DFT results

| Crystal | System | Functional | Remark | Shortest bond from adsorbate F to surface Zr [Å] | Shortest hydrogen bond (F-H···F, from the adsorbate's H to the acceptor) [Å] | Largest change in F-H bond length on adsorption [Å] |
|---|---|---|---|---|---|---|
| HF adsorbed on fluorinated monoclinic ZrO2(-111), with 18.0 F per nm² | coverage 0.75 per nm², intact | r2SCAN+rVV10 | the surface is metastable, as it has a lower form | 2.28 | 1.36 | 0.074 |